First-principles data

[r²SCAN+rVV10] monoclinic (P21/c) HfO2 with Gd on 6.25% and Sc on 6.25% of cation sites and compensating vacancies on 3.12% of O sites, zero external stress, random alloy modelled by one Hf28Gd2Sc2O62 SQS (remark: not checked against measurements): ΔE vs. Pca2_1 = -31.0 meV per formula unit
[GGA-PBEsol] perovskite-phase SrHfO3 with 1 gallium substituted for hafnium and 1 hydrogen interstitial for every 8 formula units, most stable configuration found, fully relaxed cell, P1 symmetry (remark: not checked against measurements): computed bandgap energy = 4.19 eV
[PBE0-D3(BJ)] the gas-phase reaction Nb(NtBu)(NMe2)3 → Nb(NtBu)(NMe2)2 + NMe2: Nb-L bond length in the reactant (L = leaving ligand, bound through N) = 2.001 Å, total WMBO to the leaving ligand = 0.90, relaxed bond force constant k_relaxed for the bond that dissociates = 301 N/m, atoms-in-molecules (AIM) charge on the leaving ligand in the reactant = -0.53 e, D_e to unrelaxed fragments = 373 kJ mol⁻¹
[r²SCAN with semicore states] In-Ga-Zn oxide (amorphous, 2:2:1 metal atomic ratio), Zn atom (bonded to 4 O at 1.95 to 2.01 Å), undefected host, quenched structure no. 5 (remark: such values missed their lab check; a learned potential made the glass): QCC C_Q for Zn-67 = 20.0 MHz
[PBE0-D3(BJ) on r²SCAN+rVV10 geometries] a-AlN, reaction Al-N + H2 → Al-H + H-N of one molecule with one Al-N bond, for one 1.9 Å Al–N linkage taken as typical, its attacked Al having 4 bonds to N and its outgoing N bridging 4 Al at 112°, 116° and 121° to the linkage (remark: a learned potential made the glass; the attacked bond doesn't fully break): computed E_LUMO − E_HOMO at Γ for the TS cell = 4.61 eV, computed product-state energy gap of the cell at the Gamma point = 4.64 eV
[HSE06 (relaxed in HSE06)] V_O defect in amorphous In-Ga oxide, In/Ga = 1/5, electron chemical potential at the CBM, ½O2 as the reservoir (remark: a learned potential made the glass; not checked against measurements): σ(E_f,min + E_m,LR) over samples, q = +2 = 0.19 eV
[r²SCAN+rVV10] native copper oxide modeled as Cu2O(100) with 5.6 bridging OH nm⁻², inhibitor layer of bis(dimethylamino)dimethylsilane (bound by SiMe2(NMe2)2 + H* → SiC4H12N* + C2H7N), cell footprint 1.43 nm² (remark: this method missed its lab check on layers' densities and losses): saturation coverage θ_sat (filled until no sites remain or further molecules gain over 0.5 eV less than the first) = 1.4 molecules per nm²
[HSE06] +2 charge state of the peroxide created when holes self-trap in amorphous InGaZnO4 with its density lowered to 4.75 g/cm³, sites at the valence band top, averaged (remark: a learned potential made the glass; not checked against measurements, and a related check on crystals missed): charge-state transition level (+2/0) under the CBM = 1.92 eV, charge-state transition level (+2/0) referenced to the VBM = 0.69 eV
[binary-encounter-Bethe (BEB) theory on Hartree-Fock orbitals with an ωB97M-V threshold] gaseous GaMe(NHtBu), name: (tert-butylamido)(methyl)gallium (remark: not checked against measurements): σ_max (total electron-impact ionization) = 18.9 Å², energy of the electron-impact ionisation cross-section maximum = 74 eV
[r²SCAN+rVV10//rev-vdW-DF2] reaction cod* → cyclo[CCH2CH2CHCHCH2CH2CH]* + H* on Ru(0001), cod: 1,5-cyclooctadiene (remark: the same calculation in rev-vdW-DF2 missed its lab check): activation barrier relative to the adsorbed reactant = 0.15 eV, apparent activation barrier, referenced to the gas-phase reactant = -2.70 eV
[vdW-DF2] Sn(NMe2)4 adsorbed on bare NiSi(010), in the setting Pnma, whose b is the shortest axis, adsorbed as the whole molecule, 0.44 per square nanometre (remark: the thin slab distorts; the surface is metastable, as it has a lower form; at best metastable, as a reacted form is lower in r2SCAN+rVV10): min. d(N–Ni), adsorbate N to surface Ni = 2.09 Å
[DD-r²SCAN] ordered Hf0.5Zr0.5O2 [Pc], H–Mg defect pair (H_i–Mg_Hf), ordered alloy, lowest-energy configuration for each charge state (remark: the pair may not be bound; not checked against measurements): charge-state transition level (-1/-3) referenced to the VBM = 4.83 eV, rate of change with pressure of E_T − E_V for the (-1/-3) level = 14 meV/GPa, d(E_C − E_T)/dp, -1/-3 level = -1 meV/GPa